InGaZnO4 (amorphous), Ga atom (bonded to 4 O; 2.92 Å from the defect) at interstitial H (charge -1; as a hydroxyl; nearest metals Ga at 2.5 Å, Ga at 2.5 Å, Ga at 2.8 Å, Ga at 2.9 Å and In at 3.0 Å) | DFT (r2SCAN) (remark: not checked against measurements; a learned potential made the glass; metals trap two of the electrons, and in HSE06 such forms are almost never as stable as charge +1; includes a lasting rearrangement of the glass; without the cell's charged background, about 0.2 eV higher per unit of positive charge; with the core hole its sign may differ) | initial-state Ga 1s binding-energy shift (relative to its element's mean in the defect-free film): 0.06 eV | initial-state Ga 1s binding-energy shift (relative to the same atom without the defect): 0.05 eV